DFT results

formula & space group & system & method & remark & ionisation energy [eV] \\
\hline
(100)-oriented monoclinic ordered InP0.4As0.6 surface & C2 & 4.7 Å thick film & GGA-PBEsol & - & 4.67 \\
(11-20)-oriented trigonal InAl3As2Sb2 surface & P3m1 & 6.4 Å thick film & HSE03 & - & 5.34 \\
(010)-oriented monoclinic OsBiSe surface & P21/c & 12.8 Å thick film & rev-vdW-DF2 & - & 4.69 \\
(10-11)-oriented trigonal CaZn2Bi2 surface & P-3m1 & 3.5 Å thick film & vdW-DF3-opt1 & - & 4.21 \\
(11-20)-oriented hexagonal Ba2AuCuAs2 surface & P-6m2 & 4.4 Å thick film & SG4 & - & 2.95 \\
(11-20)-oriented hexagonal Li2Ba2PSb surface & P-6m2 & 7.0 Å thick film & GGA-PBEsol & - & 2.99 \\
Na2CdSiSe4 & I-42m & (001) surface, 9.9 Å film & GGA-PBEsol & - & 5.54 \\
orthorhombic lanthanum niobate (LaNbO4) & Cmc21 & (110) surface, 7.6 Å thick film & DFT-LDA & - & 6.07 \\
(100)-oriented orthorhombic Mg2CdZn2Se5 surface & Imm2 & 6.2 Å thick film & HSE & - & 6.38 \\
(11-20)-oriented rhombohedral Ca4N2ClI surface & R-3m & 3.7 Å thick film & SOGGA & - & 3.06 \\
(010)-oriented rhombohedral CdGa4Bi4S surface & R3m & 6.6 Å thick film & GGA-PBEsol & - & 4.37 \\
NbN & I41md & (110) surface, 6.1 Å film & LAK & - & 3.01 \\
(11-20)-oriented trigonal NaTl2CrCl6 surface & P-3m1 & 10.3 Å thick film & HISS & - & 8.25 \\
(100)-oriented orthorhombic K2TlBr3 surface & Immm & 9.3 Å thick film & SCAN+rVV10 & - & 5.49 \\
(010)-oriented monoclinic ordered Hg0.5Zn0.5Se surface & Cm & 4.1 Å thick film & HSE & - & 6.09 \\
(110)-oriented cubic Ra2PbTeO6 surface & Fm-3m & 6.2 Å thick film & r²SCAN+rVV10 & - & 5.31 \\
sudovikovite (platinum diselenide) & - & 2D slab, 1 ML & rev-vdW-DF2 & - & 5.86 \\
(100)-oriented orthorhombic InAl2As3 surface & Pmn21 & 6.2 Å thick film & r²SCAN & - & 5.52 \\
(010)-oriented monoclinic MgCu2SiSe3Te surface & Cm & 16.3 Å thick film & optPBE-vdW & - & 5.56 \\
tetragonal strontium trisulfide (SrS3) & P-421m & (100) surface, 13.3 Å thick film & HSE & - & 5.88 \\
(010)-oriented monoclinic CaAuBiSe3 surface & P21/m & 8.1 Å thick film & r²SCAN & - & 5.17 \\
HfPt4S2Se8 & Cm & sheet, 2 layers & HSE06+D3(BJ) & doubtful & 5.64 \\
monoclinic rubidium hydrosulfide (RbHS) & P21/m & (010) surface, 10.1 Å thick film & r²SCAN & - & 4.83 \\
Li4CuNCl2 & Immm & (010) surface, 14.7 Å film & HSE & - & 2.30 \\
(100)-oriented monoclinic ScBiS3 surface & P21/m & 6.1 Å thick film & r²SCAN & - & 6.17 \\
(11-20)-oriented rhombohedral Cd2Hg2STe3 surface & R3m & 11.2 Å thick film & HSE & - & 5.66 \\
rhombohedral HfSeH2 & R-3m & 2D slab, 1 ML & r²SCAN+rVV10 & - & 5.84 \\
AsP3 & - & Te substituting for As in a sheet, 1 in 12 & HSE & doubtful & 5.49 \\
SrCaO2 & P4/mmm & (110) surface, 22.3 Å film & r²SCAN+D3(BJ)-ATM & - & 3.77 \\
(11-20)-oriented rhombohedral LaZnPS surface & R-3m & 10.8 Å thick film & GGA-PBEsol & - & 4.30 \\
In2Al3P5 & R3m & (11-20) surface, 8.0 Å film & HSEsol & - & 6.00 \\
Ga2I3 & P21/c & (100) surface, 12.8 Å film & HSE & - & 6.06 \\